hybrid DFT (HSE06) predicts that tetragonal Mg2CdHgTe4 [I-4] has a computed minimum direct band gap of 1.925 eV and a directionally averaged hole effective mass (harmonic mean) of 0.303 m_0.

DFT (LDA) gives orthorhombic BaAg2Pd [Cmcm] an electronic density of states near the Fermi level (within about 0.2 eV) of 0.368 states/eV per atom.

r2SCAN+D3(BJ) predicts that monoclinic TiZrS2Se2 [C2/m] has a mass density of 4.426 g/cm3, an average distance from each atom to its closest neighbor of 2.510 Å, a cell length a of 13.39 Å, a b-axis lattice constant of 3.596 Å, a length of lattice vector c of 6.244 Å and a β angle of the conventional unit cell of 115.7 degrees.

HSE06+D3 gives tetragonal AsGaO3 [P4mm] a volume of 11.5 A^3/atom.

DFT (PBEsol) gives trigonal Ba2NiAg3Si2 [P3m1] a volume of 23.0 A^3/atom.

mTASK predicts that CaZnGe2O6 [R-3] has a me* of 0.45 m_0.

B1WC predicts that monoclinic Ga2SeSTe [Cc] (+3% shear strain between [010] and [001]) has an E_onset (α = 10 μm⁻¹) of 3.200 eV, a R at 589 nm of 20.98 %, an index of refraction n for 589 nm light of 2.691, an extinction coefficient at 589 nm of 0.000, an index of refraction n for 193 nm light of 2.338 and an extinction coefficient at 193 nm of 2.112.

r2SCAN+rVV10 predicts that hexagonal Mo2WN [P63/mmc] has an electronic density of states near the Fermi level (within about 0.2 eV) of 0.646 states/eV per atom.

HSEsol gives tetragonal Mg3Cd2ZnS6 [P-4m2] a computed bandgap of 3.16 eV.

DFT (PBEsol) predicts that Ba2HfSe4 [I4/mmm] (remark: doubtful) has a me* of 0.19 m_0.

hybrid DFT (HSE06) gives Ta4Pt3 [P6/mmm] a computed bandgap of 0.00 eV.

rSCAN gives orthorhombic ZrTa2Ti3Ge2Si [Amm2] an electronic density of states near the Fermi level (within about 0.2 eV) of 0.311 states/eV per atom.

DFT (r2SCAN) predicts that orthorhombic BaSrAu3 [Amm2] has a cell length a of 4.696 Å, a b-axis lattice constant of 4.217 Å, a length of lattice vector c of 29.40 Å, a mass density of 9.308 g/cm3, an average distance from each atom to its closest neighbor of 3.016 Å and a shortest center-to-vertex distance in the Au coordination polyhedron of 2.715 Å.

hybrid DFT (HSE06) gives spinel ZnGa2O4 [Fd-3m] (+0.5% biaxial strain in the (001) plane) a volume of 10.4 A^3/atom.

DD-RSH-CAM predicts that C9H9NO2 [P-1] (+2.4% biaxial strain in the (001) plane, other dimensions held) has a computed minimum direct band gap of 5.851 eV.

DFT (r2SCAN) gives orthorhombic Rb2TlBr3 [Immm] a B0 of 16 GPa.